Computed values

A surface Ta atom (bonded to 5 N, and to C of the adsorbate; 0.6 Å below the adsorbate-free surface's top heavy atom) beside intact adsorbed CF3COOH on TaN(100) (cubic, clean, distorted) (coverage 0.65 per nm²) was studied in PBEsol ΔSCF on r²SCAN+rVV10 geometries (remark: its lab check passed, but had no case like this; the thin slab distorts; the surface is metastable, as it has a lower form; the slab is probably too thin, so it may be 0.4 eV off), where its core-level Ta 4f7/2 binding-energy shift (relative to the substrate's own line) equals -0.52 eV.